Calculated properties

substitutional N_O near the interface of SiO2 on a Si3N4 substrate, at a depth of 1.4 Å in amorphous SiO2 from interface 2, 2-fold coordinated by Si | TASK (remark: one site in one model; the same calculation in HSE06 missed its lab check) | trap energy ET − EV for the 0/-1 transition, with respect to the a-Si3N4 valence band: 0.66 eV
H_i near the a-Al2O3/a-Si3N4 interface, 3.8 Å from interface 2 in a-Si3N4, bonded to 1 N for q = +1 and to 1 Si for q = -1 | TASK (remark: one site in one model; one charge is only metastable; its rebonding leaves an atom further out short of a bond; the H stays a proton, with its electrons on the stack's own atoms; not converged with the cell's size; its depth differs with its charge; the same calculation in HSE06 missed its lab check) | trap energy ET − EV for the 0/-1 transition, with respect to the a-Si3N4 valence band: -0.02 eV
a Ga vacancy near the interface of Si3N4 on the polar faces of Al0.25Ga0.75N, 5.8 Å into the Al0.25Ga0.75N from interface 1, the metal face, (0001), of Al0.25Ga0.75N against Si3N4, at a site bonded to 4 N | HSE06 (remark: one site in one model; this method missed its lab check) | trap energy ET − EV for the -1/-2 transition, with respect to the a-Si3N4 valence band: 1.13 eV | trap depth below the conduction band of amorphous Si3N4, -1/-2 transition: 3.32 eV | E(-2/-3) − EV, with EV of Al0.25Ga0.75N: 2.44 eV | thermodynamic transition level (-2/-3), energy below the conduction band edge of Al0.25Ga0.75N: 1.28 eV | trap energy ET − EV for the -2/-3 transition, with respect to the a-Si3N4 valence band: 1.62 eV | trap depth below the conduction band of amorphous Si3N4, -2/-3 transition: 2.83 eV